Computed values

compound, space group, case, method, remark, net magnetic moment [μB per atom]
MnFe2Co, -, "(11-20) film, about 7 Å thick", DFT (PBEsol), doubtful, 1.07
TiAlCoCu₂, Cmcm, -, DFT (PBEsol), -, 0.14
(001)-oriented SrAgCrTe₃ surface, P2₁/m, 9.4 Å thin film, DFT (PBEsol), -, 0.50
(100)-oriented VPd₇ surface, I4/mmm, 9.7 Å thin film, DFT (r2SCAN), doubtful, 0.10
Co₈Cu, I4/mmm, -, hybrid DFT (HSE06), -, 1.68
Hf2VS3Se3, Cm, "sheet, 1 layer", HSE12s, -, 0.18
Cs₂InCrCl₆, Fm-3m, -, DFT (LDA), not the ground state, 0.30
NpOI, P4/nmm, -, sX-LDA, -, 1.33